According to r²SCAN+rVV10, a rearranged form of amorphous HfO2 with F, after adsorbing 3.3 HF per nm² (1.20 nm² cell) (remark: a rebuilt layer, which a real surface needn't reach; from a provisional projection; one patch of a glass that a learned potential made) has a mean ICOHP of the intact back bonds to Hf before the modification (lifted surface O bonded to 2 H of the added atoms) of -7.12 eV and a mean ICOHP of the intact back bonds to Hf after the modification (lifted surface O bonded to 2 H of the added atoms) of -3.79 eV.